At the ωB97M-V//ωB97X-D3(BJ) level, the gas-phase dissociative electron attachment e⁻ + CFCl2I → CCl2I + F⁻ (remark: not checked against measurements) shows a thermochemical threshold energy at 0 K of 1.12 eV.

At the ωB97M-V//ωB97X-D3(BJ) level, the gas-phase dissociative electron attachment e⁻ + Zr(NMe2)2(OH) → Zr(NMe2)2⁻ + OH (remark: not checked against measurements) shows a thermochemical threshold energy at 0 K of 5.24 eV.

At the r2SCAN-D4//ωB97X-D3(BJ) level, Ru(CO)⁻ formation from gaseous Ru(CO)2 by electron-induced dipolar dissociation with loss of CO⁺ (remark: not checked against measurements) shows a thermochemical threshold energy at 0 K of 14.70 eV.

At the ωB97M-V//ωB97X-D3(BJ) level, the gas-phase electron-impact dissociative ionization e + SbCl2I → SbCl2⁺ + I + 2e (remark: not checked against measurements) shows a thermochemical threshold energy at 0 K of 10.35 eV.